Calculated properties

Compound & Symmetry & Functional & Result \\
\hline
ordered RuI$_{1.5}$Br$_{1.5}$ & Pm, #6 & r²SCAN+rVV10 & α$_{s}$ (opaque sample) 71 %; luminous transmittance of a 10 nm thick film 49 %; width of the hyperbolic region 0.00 eV; average imaginary part of the interband relative permittivity (800–2500 nm) 2.3 \\
rhodium platinum silicide RhPtSi & F$\bar{4}$3m, #216 & r²SCAN & ħω_p 7.19 eV; root-mean-square Fermi velocity 9.67 ×10⁵ m/s; figure of merit ρ$_{0λ}$ 9.44 ×10⁻¹⁶ Ω m² \\
yttrium platinum antimonide Y$_{3}$Pt$_{12}$Sb & P4/mmm, #123 & r²SCAN & absorption cross section per particle volume (C$_{abs}$/V) for a small sphere immersed in water, 400 to 700 nm 8.9 μm²/μm³; absorption cross section per particle volume (C$_{abs}$/V) for a small sphere immersed in water, 700 to 1350 nm 4.4 μm²/μm³ \\
Y3Ag2Ga & P-3m1 & r²SCAN & absorption cross section per particle volume (C$_{abs}$/V) for a small sphere immersed in water, 400 to 700 nm 20 μm²/μm³; absorption cross section per particle volume (C$_{abs}$/V) for a small sphere immersed in water, 700 to 1350 nm 8.3 μm²/μm³ \\
Hf-Pd-Zn compound HfPd$_{6}$Zn$_{5}$ & Cmmm, #65 & r²SCAN & imaginary dielectric function ε$_{2}$ (interband only) at 3 eV 15; imaginary dielectric function ε$_{2}$ (interband only) at 5 eV 7.4 \\
thallium calcium tin oxide Tl$_{2}$CaSnO$_{6}$ & R3, #146 & r²SCAN shifted to the HSE06 gap & refractive index at 589 nm (E ⊥ c) 2.43; c-axis refractive index at 589 nm 2.36 \\
ordered Ba$_{1.5}$Sr$_{0.5}$Ge & Ibam, #72 & r²SCAN & d$_{NN}$(Ba–Ge) 3.21 Å; d$_{NN}$(Sr–Ge) 3.23 Å \\
yttrium ruthenium germanide Y$_{2}$Ru$_{2}$Ge & C2/c, #15 & r²SCAN & electronic density of states at the Fermi level N(E$_{F}$) 0.21 per eV per atom \\